tetragonal GeO2, substitutional Rh impurity at the Ge site, charge 0, spin 1/2, about D2h symmetry, nucleus: Ge with 6 O at 1.88 to 1.91 Å, 3.44 Å from the atom with the most spin, mean of 4 alike by HSE (remark: the isotropic part lacks core polarization) -> isotropic ⁷³Ge hyperfine coupling a 0.53 MHz, axial ⁷³Ge hyperfine coupling b (A∥ = a + 2b) -0.04 MHz
4H-SiC (space group P63mc), Mg on Si's site next to a vacancy of Si, on the quasi-cubic site of Si and the quasi-cubic site of Si, net spin 0 μB at charge 0 and 1 μB at charge -1, in a metastable form at charge -1 by r2SCAN + one-dimensional multiphonon theory with HSE06 coupling (remark: the same atoms are lower as another defect; the spin is unsure; may be a broken-symmetry spin state; from an extrapolated curve; other routes probably dominate; such values missed their lab check badly, and real capture can be far faster) -> direct multiphonon capture cross-section at 300 K (hole capture at charge -1) 1.9e-18 cm²
titanium-doped HfO2, monoclinic P21/c polymorph, 6.25% cation-site doping, clamped to the polar phase's (001) plane at +2% biaxial strain, in its own lowest orientation, one quasi-random Hf30Ti2O64 cell by r2SCAN+rVV10 -> mean bond length of Ti 1.999 Å
initially bare amorphous InGaZnO4, then modified (O replaced by 2 F: 7.7 per nm²), recoil ejection of In from the surface, kick along the outward normal to the In atom, which has 2 In-O and 4 In-F bonds to the surface and lies 1.78 Å below the highest atom, 1.16 nm² cell at 0 K by RPBE on r2SCAN geometries (remark: not checked against measurements; a learned potential made the glass) -> frozen-atom removal energy (to take neutral In far away with every atom frozen) 11.73 eV
the reaction cyclo[CCCH2CHCCHCHCH]* + O* → cyclo[CCCHCHCCHCHCH]* + OH* on Rh(100) by rev-vdW-DF2 (remark: this method missed its lab check) -> activation barrier from the separately adsorbed reactants 1.13 eV
ordered In0.25Al0.75P (space group P-43m), Si interstitial defect, an ordered alloy by r2SCAN with HSE06 band edges (remark: a lower state may be missing; a charge may not be stable) -> lowest stable charge -2 e
reaction MoCp(CO)2(NO)* + O* → Mo(cyclo[CCHCHCHCH])(CO)2(NO)* + OH* on Mo(110) precovered with 11.4 O per nm², 1.75 nm² cell by rev-vdW-DF2 (remark: this method missed its lab check on clean surfaces' barriers; the layer has a lower arrangement that the search missed; the layer rearranges into a higher form than its reference, and a lower one may exist; the clean surface's cell may differ in width) -> energy of the transition state less that on the clean surface, both relative to the gas 3.52 eV
cubic AlSb, substitutional Zr impurity at the Al site, charge +1, no free-carrier scattering, 1e20 defects/cm³ by r2SCAN + T-matrix and Boltzmann transport (remark: this method missed its lab check on dopants that give free carriers; the defect's scattering is probably a little low) -> reduction of the lattice thermal conductivity at 300 K 65 %, added thermal resistivity at 300 K 29 m K/kW
WC (space group P-6m2), free-standing 0.71 nm thick (0001) film, 5 atomic layers, both faces W-terminated, with 6.8 Cl atoms/nm² adsorbed in an ordered layer on the top face by r²SCAN (remark: not checked against measurements; the adsorbed atoms are so close that they probably repel and overlap) -> adsorption energy per Cl atom (against ½ Cl2, negative if bound, without zero-point energy) -2.57 eV
Ti3AlC(001)/m-HfO2(001)/Ti3AlC(001) MIM structure, Hf atom (bonded to 7 O at 2.02 to 2.32 Å; bonded to the added O; 3.0 Å into the monoclinic HfO2(001) from the electrode's outer plane) at interstitial O (1.9 Å into the monoclinic HfO2(001) from the electrode's outer plane) in a stack by PBEsol ΔSCF on r2SCAN geometries (remark: atoms' shifts narrowly missed their lab check; one small model of the interface; the stack's own moments are left out; a final state screened by an electron from the metal, up to 1 eV under the poorly screened one; the oxide's binding energies are probably too high) -> difference of the Hf 4f binding energy from that of gaseous HfF4 (the solid's counted from the Fermi level, and the gas's from the vacuum level) -8.25 eV
reactant complex for protolysis of Cu(acac)2 by (CH3)2NNH2 in the gas phase, releasing Hacac and leaving Cu(CH3N(CH3)NH)(acac), doublet; Hacac: acetylacetone (enol), acac: acetylacetonate by ωB97X-D3(BJ) -> entropy at 298 K and 1 bar relative to the separated reactants -172.7 J/(mol K), total Hirshfeld charge on the first reactant's atoms -0.04 e, net spin population on the first reactant's atoms 1.00
Si2H6* + F* → SiH3SiH2* + HF* on Ru(0001) (11.8 F/nm² precoverage), 1.02 nm² cell by r2SCAN+rVV10//rev-vdW-DF2 (remark: the same calculation in rev-vdW-DF2 missed its lab check on clean surfaces' barriers; an adsorbed state may be short-lived; only an estimate, as no saddle converged) -> reverse activation barrier from the separately adsorbed products 1.87 eV
gaseous Mo(CO), name: carbonylmolybdenum by G0W0@ωB97X-D3(BJ)//ωB97X-D3(BJ) (remark: not checked against measurements) -> binding energy of occupied level 1 (counted from the highest, with levels of like energy grouped) 6.5 eV, binding energy of occupied level 2 (counted from the highest, with levels of like energy grouped) 7.4 eV, binding energy of occupied level 3 (counted from the highest, with levels of like energy grouped) 7.9 eV, binding energy of occupied level 4 (counted from the highest, with levels of like energy grouped) 8.0 eV, binding energy of occupied level 5 (counted from the highest, with levels of like energy grouped) 8.5 eV, binding energy of occupied level 6 (counted from the highest, with levels of like energy grouped) 14.0 eV
amorphous form of Ga2O3, Ga atom (bonded to 5 O; 3.22 Å from the defect) at interstitial H (charge -1; as H on metal; nearest metals Ga at 1.5 Å, Ga at 2.2 Å, Ga at 2.7 Å, Ga at 2.8 Å and Ga at 2.9 Å) by r²SCAN (remark: such values missed their lab check; a learned potential made the glass; usually not the lowest form at this charge) -> quadrupole coupling C_Q of ⁷¹Ga -13.2 MHz, field-gradient asymmetry η 0.62
the reaction TaCp(NH)* → TaCpN* + H* on N-terminated ε-TaN(10-11) by harmonic transition-state theory on RPBE//rev-vdW-DF2 (remark: the barrier may be too low, as DFT didn't follow the whole path) -> log10 of the forward rate constant in s⁻¹ (200 °C) 6.8, log10 of the forward rate constant in s⁻¹ (300 °C) 7.9, log10 of the forward rate constant in s⁻¹ (400 °C) 8.7, log10 of the backward rate constant in s⁻¹ (300 °C, per site at unit coverages) 1.5
amorphous In-Ga oxide (In:Ga = 1:2), O atom (neighbours Ga at 1.82 Å (which has 5 O), Ga at 1.85 Å (4 O), In at 2.09 Å (6 O); 3.66 Å from the defect) at interstitial H (charge -1; as H on metal; nearest metals Ga at 1.5 Å, Ga at 1.9 Å, Ga at 2.8 Å, In at 3.0 Å and Ga at 3.1 Å) by r2SCAN ΔSCF (remark: not checked against measurements; a learned potential made the glass; usually not the lowest form at this charge; without the cell's charged background, about 0.2 eV higher per unit of positive charge) -> core-level O 1s binding-energy shift (relative to its element's mean in the defect-free film) -0.23 eV
HfSi2 (space group Cmcm), isolated [001] wire in vacuum, 1.54 nm in diameter,, 42 atoms per repeat, as Hf14Si28 by r²SCAN (remark: not checked against measurements; partly reconstructed from the ideal cut) -> excess energy over the bulk crystal (0 K) 0.496 eV/atom, excess energy per nominal surface area (0 K) 1.89 J/m²
bare hexagonal La2O3(0001) surface, surface O atom (bonded to 4 La; 0.8 Å below the adsorbate-free surface's top heavy atom) beside reacted XeF2 (split into Xe (on La) and 2 × F (on La)), coverage 0.83 per nm² by r2SCAN ΔSCF on r2SCAN+rVV10 geometries (remark: its lab check passed, but had no case like this; other products may be lower; a little less sure, as it converged slowly) -> core-level O 1s binding energy (from the vacuum level of the adsorbate-free surface, calibrated to one measured line) 533.28 eV
ZnSe:I (F-43m, N_I = 6.9×10²⁰ cm⁻³, 3.12% of Se sites), periodic array of neutral dopants, at the undoped r2SCAN lattice, no spin-orbit coupling by TASK on r2SCAN geometries (remark: not checked against measurements; the sampled k-points may miss some valleys) -> Fermi level above the conduction band edge (undoped host with as many electrons in jellium) 1.044 eV
diamond cubic Si (space group Fd-3m), Au at a substitutional site complexed with Ga at a substitutional site, charge 0, spin 1, about C3v symmetry, nucleus: Si with 4 Si at 2.35 to 2.36 Å, 7.72 Å from the atom with the most spin, mean of 6 alike by PBEsol on HSE06 geometries (remark: the ground state is unsure) -> net spin on the atom (in its Voronoi cell) 0.015 electrons
non-crystalline SiC hydrogenated to 42 at.% H (cell formula Si40C44H60), reaction Si-C + HBr → Si-Br + H-C of one molecule with one Si-C bond, at one 1.88 Å bond picked as typical, with the attacked Si bonded to 3 C and 1 Si, and the leaving C to 2 H and 2 Si at angles of 101°, 113° and 116° to the bond, with the molecule beside it, before it reacts by r2SCAN+rVV10 (remark: the glass is a bond-switching model) -> distance from the attacked Si to the leaving C 1.88 Å, distance from the attacked Si to the molecule's Br 4.32 Å, distance from the molecule's Br to the transferred H 1.43 Å, distance from the leaving C to the transferred H 2.65 Å
monoclinic ZrO2 (space group P21/c), Nb on Zr's site next to Si on Zr's site, charge +1, C1 symmetry, local vibrational mode: the highest of 2, mainly a stretch of O-Si by r²SCAN (remark: its lab check passed, but had no case like this) -> isotope shift of the harmonic wavenumber (³⁰Si in place of ²⁸Si at the defect's Si) -6.0 cm-1, isotope shift of the harmonic wavenumber (¹⁸O in place of ¹⁶O at an O 1.64 Å from the defect's Si) -37.1 cm-1
the reaction Ir(CH2CHCH2)(CO)3* → Ir(CH2CHCH)(CO)3* + H* on Ir(111) precovered with 3.1 CH2CHCH2 per nm², 1.61 nm² cell by harmonic transition-state theory on r2SCAN+rVV10//rev-vdW-DF2 (remark: the same calculation in rev-vdW-DF2 missed its lab check on clean surfaces' barriers; the barrier may be far too high, as the path may not begin at the reactant's lowest pose; may be too fast, as any rise to the separated fragments isn't counted) -> log10 of the reaction probability per collision from the gas (300 °C, if the layer doesn't block it) 0.0
isolated Al adatom at an Cu-alloyed A-type step edge on Al(111) (Cu in alternate edge sites) by RPBE (remark: the same calculation in r2SCAN+rVV10 missed its lab check on metal adatoms; the added element's arrangement is assumed) -> adsorption energy at the step's foot, from the free atom (negative if bound) -3.019 eV
Al(CH3)2Cl + GeH4 → AlH(CH3)Cl + GeH3CH3 (gas-phase ligand exchange) by PBE0-D3(BJ)//ωB97X-D3(BJ) (remark: not checked against measurements) -> activation enthalpy at 298 K (from separated reactants, singlet path) 105.7 kJ/mol
surface reaction of adsorbed SiH4 with adsorbed Cl, giving adsorbed SiH3 and HCl, on Si-terminated tetragonal MoSi2(112) carrying 8.1 pre-adsorbed Cl per nm², 1.24 nm² cell by harmonic transition-state theory on rev-vdW-DF2 (remark: this method missed its lab check on clean surfaces' barriers; the surface itself rearranges; the layer has a lower arrangement that the search missed; the barrier may be too high, as the path starts above the reactants' lowest state; the layer rearranges into a higher form than its reference, and a lower one may exist; may include a further rebuilding of the surface) -> log10 of the forward rate constant in s⁻¹ (200 °C, per site at unit coverages) -7.6, log10 of the forward rate constant in s⁻¹ (300 °C, per site at unit coverages) -4.2, log10 of the forward rate constant in s⁻¹ (400 °C, per site at unit coverages) -1.8
the gas-phase protolysis SiCl3OCH3 + CH3OH → SiCl2(OCH3)2 + HCl by ωB97X-D3(BJ) -> activation entropy at 298 K and 1 bar (from separated reactants, singlet path) -178.6 J/(mol K), zero-point contribution to the activation enthalpy (from separated reactants, singlet path) 3.1 kJ/mol
amorphous oxide with a metal composition of In:Ga:Zn = 2:1:1, In atom (bonded to 5 O; 3.95 Å from the defect) at an O vacancy (charge +2; the missing O was bonded to 2 Ga and 1 Zn; nearest metals Ga at 1.8 Å, Zn at 1.9 Å, Ga at 2.7 Å, Ga at 2.7 Å and Ga at 3.4 Å) by r²SCAN (remark: not checked against measurements; a learned potential made the glass; without the cell's charged background, about 0.2 eV higher per unit of positive charge; with the core hole its sign may differ) -> initial-state In 1s binding-energy shift (relative to its element's mean in the defect-free film) 0.10 eV, initial-state In 1s binding-energy shift (relative to the same atom without the defect) 0.33 eV
β-Si3N4(0001) with 6.0 Cl and 6.0 NH per nm², etch step (*N)SiCl3 + HF(g) → *NH + SiCl3F(g) (HF breaking the last Si-N back bond; once the site has reacted with 2 HCl), 1.50 nm² cell by r2SCAN+rVV10 (remark: not checked against measurements; includes the strain of a crowded layer) -> adsorption energy before reaction (negative if bound) -0.32 eV, reaction energy (from the separated reactants to the separated products) -1.61 eV, reaction energy (from the separated reactants to the adsorbed products, before desorption) -2.10 eV, desorption energy of the gaseous product 0.49 eV
bare bixbyite In2O3(111), recoil ejection of In from the surface, kick along the outward normal to the In atom, which has 5 In-O bonds to the surface and lies 0.87 Å below the highest atom, 1.78 nm² cell at 0 K by HSE06 on r2SCAN geometries (remark: not checked against measurements) -> frozen-atom removal energy (to take neutral In far away with every atom frozen) 11.83 eV
amorphous indium zinc oxide with an atomic In:Zn ratio of 1:3, Zn atom (bonded to 5 O; 3.48 Å from the defect) at an O vacancy with one H 2.5 Å away (charge -1; as H on metal; the missing O was bonded to 1 In and 3 Zn; the metals nearest to the vacant site are Zn at 1.5 Å, Zn at 1.7 Å, In at 2.1 Å, Zn at 2.1 Å and Zn at 3.1 Å) by HSE06 on r2SCAN geometries (remark: such values missed their lab check; a learned potential made the glass; it may ionize in a larger cell; metals trap two of the electrons, and in HSE06 such forms are almost never as stable as charge +1; the sign means little, as η is near 1) -> quadrupole coupling C_Q of ⁶⁷Zn -14.5 MHz
gaseous Ru(EtCp), name: (ethylcyclopentadienyl)ruthenium by G0W0@ωB97X-D3(BJ)//ωB97X-D3(BJ) (remark: not checked against measurements) -> binding energy of occupied level 1 (counted from the highest, with levels of like energy grouped) 5.5 eV, binding energy of occupied level 2 (counted from the highest, with levels of like energy grouped) 6.6 eV, binding energy of occupied level 3 (counted from the highest, with levels of like energy grouped) 7.0 eV, binding energy of occupied level 4 (counted from the highest, with levels of like energy grouped) 7.1 eV, binding energy of occupied level 5 (counted from the highest, with levels of like energy grouped) 7.5 eV, binding energy of occupied level 6 (counted from the highest, with levels of like energy grouped) 9.1 eV